First-principles data

Ce2GdRu2 (C2/c) by r2SCAN → mean Bader effective charge Q$_B$ of Ce 0.79 e, mean Bader effective charge Q$_B$ of Gd 1.30 e, mean Bader effective charge Q$_B$ of Ru -1.43 e
monoclinic Ca$_3$Th$_2$ZrP$_6$ (C2/m) by r2SCAN → mean Bader effective charge Q$_B$ of Ca 1.45 e, mean Bader effective charge Q$_B$ of Th 2.08 e, mean Bader effective charge Q$_B$ of Zr 1.95 e, mean Bader effective charge Q$_B$ of P -1.75 e
hexagonal ScWC$_2$ (P6$_3$/mmc) by r2SCAN → mean Bader effective charge Q$_B$ of Sc 1.71 e, mean Bader effective charge Q$_B$ of W 1.67 e, mean Bader effective charge Q$_B$ of C -1.69 e
CaRh6P4 (P-6m2) by r2SCAN → mean Bader effective charge Q$_B$ of Ca 1.39 e, mean Bader effective charge Q$_B$ of Rh -0.10 e, mean Bader effective charge Q$_B$ of P -0.19 e